Calculated properties

compound  space group  system  theory  highest zone-center phonon frequency of the computed cell [cm^-1]
SnHfO3  R3c  on the lattice of ZnHfO3  SevenNet-l3i5 (machine-learned potential)  957.0